Computed values

trigonal PbVAsO6 (#149)
functional: DFT-PBEsol
bulk elastic modulus: 111 GPa